DFT results

When iron at an interstitial site in corundum (Al<sub>2</sub>O<sub>3</sub>) is calculated with hybrid DFT (HSE06) (remark: a lower state may be missing; this method missed its lab check on levels), the spectral width of the emission at T = 300 K (e⁻ capture, initial q = +3) is 0.78 eV.
When substitutional beryllium on the scandium site in ordered Sc<sub>0.125</sub>Al<sub>0.875</sub>N (Cm) (ordered alloy) is calculated with hybrid DFT (HSE06) (remark: not checked against measurements), the spectral width of the emission at T = 300 K (e⁻ capture, initial q = 0) is 0.72 eV.
When substitutional chromium on the boron site in hexagonal BN is calculated with DD-RSH-CAM (remark: this method missed its lab check on levels), the spectral width of the emission at T = 300 K (e⁻ capture, initial q = +1) is 0.72 eV.
When Mn on Cu's site in Cu2O (Pn-3m) is calculated with hybrid DFT (HSE06) (remark: this method missed its lab check on levels), the luminescence band width at 300 K for capture of a hole by the defect with charge 0 is 0.19 eV.
When interstitial K in HfO2 (Pca21) is calculated with DD-RSH-CAM (remark: the carriers may be the host's own; a lower state may be missing; this method missed its lab check on levels), the luminescence band width at 300 K for capture of a hole by the defect with charge 0 is 0.74 eV.
We ran DD-RSH-CAM on substitutional manganese on the yttrium site in YAl<sub>3</sub>N<sub>4</sub> (Cm) (ordered alloy) (remark: this method missed its lab check on levels) and found that its spectral width of the emission at T = 300 K (e⁻ capture, initial q = 0) is 0.65 eV.
We ran DD-RSH-CAM on palladium at an interstitial site in tetragonal rutile SnO<sub>2</sub> (remark: a lower state may be missing; this method missed its lab check on levels) and found that its luminescence band width at 300 K for capture of a hole by the defect with charge +2 is 0.70 eV.
We ran hybrid DFT (HSE06) on substitutional chromium on the aluminum site in CuAu-I Ga<sub>0.5</sub>Al<sub>0.5</sub>As (ordered alloy) (remark: this method missed its lab check on levels) and found that its spectral width of the emission at T = 300 K (e⁻ capture, initial q = 0) is 0.24 eV.
When substitutional manganese on the tantalum site in B-Ta<sub>2</sub>O<sub>5</sub> (C2/c) is calculated with DD-RSH-CAM (remark: this method missed its lab check on levels), the luminescence band width at 300 K for capture of a hole by the defect with charge -3 is 0.83 eV.
When substitutional iridium on the zirconium site in ferroelectric orthorhombic ZrO<sub>2</sub> is calculated with DD-RSH-CAM, the spectral width of the emission at T = 300 K (e⁻ capture, initial q = 0) is 0.68 eV.
We ran hybrid DFT (HSE06) on Ti on C's site in 4H-SiC (P63mc) (on the 2b site with 4 Si neighbours at a mean 1.88 Å) (remark: this method missed its lab check on levels) and found that its spectral width of the emission at T = 300 K (e⁻ capture, initial q = +2) is 0.39 eV.
When Ag on Si's site in zinc-blende GeSi (F-43m) is calculated with hybrid DFT (HSE06), the luminescence band width at 300 K for capture of a hole by the defect with charge -1 is 0.20 eV.
When substitutional chromium on the aluminum site in MgAl<sub>2</sub>O<sub>4</sub> spinel (Fd-3m) is calculated with hybrid DFT (HSE06) (remark: this method missed its lab check on levels), the spectral width of the emission at T = 300 K (e⁻ capture, initial q = +1) is 0.76 eV.
We ran DD-RSH-CAM on substitutional magnesium on the germanium site in quartz-type GeO<sub>2</sub> and found that its spectral width of the emission at T = 300 K (e⁻ capture, initial q = -1) is 0.83 eV.
We ran hybrid DFT (HSE06) on substitutional calcium on the gallium site in monoclinic Ga<sub>2</sub>O<sub>3</sub> (4i Wyckoff site, 6 O neighbours, mean distance 2.00 Å) (remark: a lower state may be missing; not checked against measurements) and found that its spectral width of the emission at T = 300 K (e⁻ capture, initial q = 0) is 0.70 eV.
When substitutional boron on the arsenic site in zinc-blende AlAs (F-43m) is calculated with hybrid DFT (HSE06), the spectral width of the emission at T = 300 K (e⁻ capture, initial q = -1) is 0.34 eV.
When substitutional molybdenum on the beryllium site in wurtzite BeO is calculated with DD-RSH-CAM, the spectral width of the emission at T = 300 K (e⁻ capture, initial q = +2) is 0.97 eV.
When substitutional chromium on the gallium site in wurtzite GaN (P6<sub>3</sub>mc) is calculated with hybrid DFT (HSE06) (remark: this method missed its lab check on levels), the luminescence band width at 300 K for capture of a hole by the defect with charge 0 is 0.58 eV.
When substitutional chromium on the gallium site in ordered Ga<sub>0.125</sub>Al<sub>0.875</sub>N (Cm) (ordered alloy) is calculated with DD-RSH-CAM (remark: this method missed its lab check on levels), the spectral width of the emission at T = 300 K (e⁻ capture, initial q = +1) is 0.75 eV.
We ran hybrid DFT (HSE06) on interstitial Ar in C (Fd-3m) (remark: the carriers may be the host's own; a lower state may be missing; this method missed its lab check on levels) and found that its spectral width of the emission at T = 300 K (e⁻ capture, initial q = +1) is 0.36 eV.
We ran DD-RSH-CAM on interstitial Ti in Si2ON2 (Cmc21) (remark: a lower state may be missing; this method missed its lab check on levels) and found that its luminescence band width at 300 K for capture of a hole by the defect with charge +1 is 0.64 eV.
We ran hybrid DFT (HSE06) on substitutional copper on the titanium site in anatase (TiO<sub>2</sub>) (remark: this method missed its lab check on levels) and found that its spectral width of the emission at T = 300 K (e⁻ capture, initial q = -1) is 0.67 eV.
We ran hybrid DFT (HSE06) on interstitial Au in α-Si3N4 (P31c) (remark: a lower state may be missing; this method missed its lab check on levels) and found that its luminescence band width at 300 K for capture of a hole by the defect with charge 0 is 0.64 eV.
When substitutional ruthenium on the yttrium site in yttrium aluminum garnet (Y<sub>3</sub>Al<sub>5</sub>O<sub>12</sub>) is calculated with DD-RSH-CAM, the luminescence band width at 300 K for capture of a hole by the defect with charge -1 is 0.80 eV.